DFT results

At the DFT-r2SCAN level, the Be<sub>Ga</sub>–In<sub>Ga</sub> center in monoclinic gallium sesquioxide (defect charge -1, Ga sites with CN = 4 (host Ga–O 1.84–1.87 Å) and CN = 6 (host Ga–O 1.94–2.07 Å)) (remark: such values missed their lab check, which had only other elements) shows an average change in gallium 2p binding energy from its perfect-crystal value for 2 atoms 2.7 Å from the defect center (initial-state approximation) of -0.41 eV, an initial-state Ga 2p BE shift vs. pristine bulk (one atom, 3.9 Å from defect center) of -0.42 eV, an initial-state Ga 2p BE shift vs. pristine bulk (one atom, 4.1 Å from defect center) of -0.23 eV and an initial-state Ga 2p BE shift vs. pristine bulk (one atom, 4.2 Å from defect center) of -0.29 eV.

According to DFT-r2SCAN, the B<sub>Ga</sub>–Be<sub>i</sub> center in wurtzite gallium mononitride in P6<sub>3</sub>mc (defect charge of 0) (remark: such values missed their lab check, which had only other elements) has an average change in gallium 2p binding energy from its perfect-crystal value for 2 atoms 2.8 Å from the defect center (initial-state approximation) of 0.20 eV, an initial-state Ga 2p BE shift vs. pristine bulk (one atom, 3.0 Å from defect center) of -0.51 eV, an average change in gallium 2p binding energy from its perfect-crystal value for 2 atoms 3.1 Å from the defect center (initial-state approximation) of 0.36 eV, a mean Ga 2p BE shift vs. defect-free bulk in the initial-state approximation (2 atoms 3.3 Å from the defect centre, lower-valued of 2 groups at this distance) of -0.05 eV and a Ga 2p BE(defective) − BE(pristine), initial state only, 2-atom mean for the higher-valued of 2 kinds of site at 3.3 Å from the defect centre of 0.17 eV.

According to DFT-r2SCAN, the Cu<sub>Ga</sub>–O<sub>As</sub> center in zinc-blende gallium monoarsenide (defect charge of -1) (remark: such values missed their lab check, which had only other elements; one k-point can split like atoms by about 0.3 eV) has an average change in gallium 2p binding energy from its perfect-crystal value for 3 atoms 2.8 Å from the defect center (initial-state approximation) of 0.42 eV, an average change in gallium 2p binding energy from its perfect-crystal value for 2 atoms 4.2 Å from the defect center (initial-state approximation) of -0.40 eV and an average change in gallium 2p binding energy from its perfect-crystal value for 3 atoms 5.1 Å from the defect center (initial-state approximation) of -0.37 eV.

At the DFT-r2SCAN level, a V<sub>P</sub> center in zinc-blende gallium monophosphide (defect charge of +3) (remark: such values missed their lab check, which had only other elements; one k-point can split like atoms by about 0.3 eV) shows an average change in gallium 2p binding energy from its perfect-crystal value for 4 atoms 2.9 Å from the defect center (initial-state approximation) of 1.51 eV and an average change in phosphorus 2p binding energy from its perfect-crystal value for 12 atoms 3.9 Å from the defect center (initial-state approximation) of 0.96 eV.